crystal  space group  case  theory  remark  result
amorphous 2:3:1 indium-gallium-zinc oxide  -  Zn atom (bonded to 4 O at 1.86 to 2.08 Å), defect-free, quenched sample 2  HSE06 on r2SCAN geometries  such values missed their lab check; a learned potential made the glass  ⁶⁷Zn NMR quadrupolar coupling parameter C_Q -30.2 MHz
NiLu  Pnma  r2SCAN structure, axes b < c < a  LAK  -  product of bulk resistivity and electron mean free path for current along a, with constant mean free path 12.5 ×10⁻¹⁶ Ω m²; ρ₀λ product along b (constant mean free path approximation) 10.1 ×10⁻¹⁶ Ω m²; ρλ along the c axis at constant λ 25.5 ×10⁻¹⁶ Ω m²; ρ·λ (constant-MFP model, with ρ taken as 3/Tr σ) 13.7 ×10⁻¹⁶ Ω m²
zinc blende GaN with Ca on 12.5% of the cation sites and Hf on 12.5% of the cation sites  -  stress-free, one quasi-random Ga36Ca6Hf6N48 cell  r²SCAN  the same calculation in HSE06 missed its lab check  theoretical band gap (counting any defect levels) 1.65 eV
amorphous Ta2O5 with 4.7 OH/nm²  -  reaction HfCl4 → HfCl3* + Cl*, 1.27 nm² cell  r2SCAN+rVV10  not checked against measurements; one patch of a glass that a learned potential made; the slab has a lower form  ΔE_rxn (separated reactants → adsorbed products) -2.20 eV
sublimation Ga2(C7H17N2)2H4(s) → Ga2(C7H17N2)2H4(g) (C7H17N2 has SMILES CN(C)CC(C)(C)C[NH-])  -  molecular crystal, space group P21/c, 2 formula units per primitive cell  rev-vdW-DF2  this method missed its lab check on differences between like compounds; this functional's sublimation energies depend on the pseudopotentials  electronic energy change on sublimation (no vibrational terms) 134.4 kJ mol⁻¹; Δ_subH at 298 K (approximated by static Δ_subE − 2RT) 129.4 kJ mol⁻¹; cohesive energy of the crystal relative to unrelaxed molecules 139.7 kJ mol⁻¹; molecular relaxation energy (gas-phase minimum minus isolated molecule at its crystal geometry) -5.4 kJ mol⁻¹
W  Im-3m  Mo on W's site  GGA-PBEsol  this method missed its lab check  elastic dipole P, with Pij = P δij (positive for expansion of the host) -0.7 eV
Sn_i in amorphous SiO2  -  Fermi level at mid-gap  HSE06 on r2SCAN geometries  not checked against measurements; a learned potential made the glass  equilibrium charge state 1 e
parallel bilayer of SnS2 on GaS in AbbA AbC stacking  -  sites lettered from the bottom, anions in capitals, strained to a common lattice  optB86b-vdW  not checked against measurements  electrostatic potential jump from the vacuum below to the vacuum above -37.8 mV
amorphous HfO2 with 6.7 OH groups/nm²  -  F atom (bonded to 2 Hf of the surface) of reacted ClF3 (split into ClF (with no bond to the surface) and 2 × F (on Hf)), coverage 0.84 per nm²  HSE06 ΔSCF on r2SCAN+rVV10 geometries  its lab check passed, but had no case like this; one small patch, and a learned potential made the glass; other products may be lower  F 1s BE (vs. E_vac of the adsorbate-free surface, one-point calibration to experiment) 688.84 eV
wurtzite AlN with 4.17% Mg and 4.17% Zr on the cation sublattice  -  stress-free, one quasi-random Al44Mg2Zr2N48 cell, lowest unconstrained path found for polarization reversal in 48 formula units  GGA-PBEsol  not checked against measurements  ferroelectric switching energy barrier 84.2 meV per formula unit
gas-phase reaction [GaCl]2 → 2 GaCl  -  -  a collision-limit estimate on ωB97M(2)//PBE0-D3(BJ)  not checked against measurements  log10 of an upper bound on the high-pressure rate constant in s⁻¹ at 200 °C 9.9; log10 of an upper bound on the high-pressure rate constant in s⁻¹ at 300 °C 11.0; log10 of an upper bound on the high-pressure rate constant in s⁻¹ at 400 °C 11.8
amorphous Ga-Zn oxide (Ga:Zn = 1:5)  -  O atom (bonded to 4 Zn; 2.83 Å from the defect) at an O vacancy holding one H (charge -1; as H on metal; the missing O was bonded to 4 Zn; nearest metals Zn at 1.7 Å, Zn at 2.1 Å, Zn at 2.2 Å, Zn at 2.7 Å and Ga at 3.1 Å)  LAK on r2SCAN geometries  such values missed their lab check; a learned potential made the glass; it may ionize in a larger cell; metals trap two of the electrons, and in HSE06 such forms are almost never as stable as charge +1  ¹⁷O quadrupole coupling constant (C_Q) 4.53 MHz